Simulation summary

## (11-20) Pb₂SeTe surface (space group No. 166), slab thickness = 8.8 Å
LDA results
electron affinity χ: 4.1 eV

## hafnium titanate (HfTiO₄) (space group No. 119), (100) facet, slab thickness = 5.8 Å
HSEsol results
electron affinity χ: 3.5 eV

## (110) sphalerite-type cadmium(II) selenide surface, slab thickness = 6.5 Å
GGA-PBE results
electron affinity χ: 4.2 eV
lab value: CdSe (P63mc): electron affinity 4.95 eV (approximate value)

## CdHgS₂, (11-20)-oriented film, approx. thickness: 8 Å, orientation: {110} (parent cubic basis), substitution: Te for outermost S
LDA results
electron affinity χ: 4.4 eV

## beta-gallium monosulfide, nanosheet, 3-layer slab
PBE+rVV10L results
electron affinity χ: 4.0 eV

## (110) CsCl-type caesium auride surface (space group No. 221), slab thickness = 12.4 Å
HSE06@PBE results
electron affinity χ: 2.2 eV
lab value: CsAu (Pm-3m): electron affinity 1.5 eV

## HfPt₂S₈Sn, nanosheet
r²SCAN results
electron affinity χ: 5.3 eV

## (11-20) AlN₂Sc surface (space group No. 156), slab thickness = 5.0 Å
GGA-PBE results
electron affinity χ: 2.6 eV

## (11-20) BInP₂ surface (space group No. 160), slab thickness = 5.5 Å
GGA-PBE results
electron affinity χ: 4.1 eV

## zinc monoxide (ZnO) (space group No. 136), (110) facet, slab thickness = 13.7 Å
HSE06@PBE results
electron affinity χ: 4.7 eV
lab value: ZnO (P63mc): electron affinity 4.3 eV (n-type)

## HfSSe (space group Cm), sheet, 1 layer
HSE06@PBE results
electron affinity χ: 4.7 eV

## GaInSe₂ (space group No. 156), nanosheet, 2-layer slab
r²SCAN results
electron affinity χ: 4.5 eV